First-principles data

crystal	symmetry	system	theory	result
Ni4SiGe3	Pm, #6	+2% biaxial strain in the (001) plane, other dimensions held	PET-MAD-S 1.6 (machine-learned potential)	strain energy 4.918 meV/atom; ⟨σ∥⟩ (tension positive) 6.406 GPa
MgCd3Zn2O6	P3m1, #156	+2.25% shear strain between [11-20] and [1-100]	MACE-MPA-0+D3(BJ) (machine-learned potential)	strain energy 0.598 meV/atom; shear component of the stress tensor 0.601 GPa